First-principles data

reaction Si2H6* → SiH3SiH2* + H* on Si-terminated PtSi(011) (axes b < a < c) precovered with 3.8 CH3 per nm², surface cell area 1.58 nm²
functional: optB88-vdW//rev-vdW-DF2
remark: not checked against measurements
ΔE_rxn (species adsorbed separately): -1.22 eV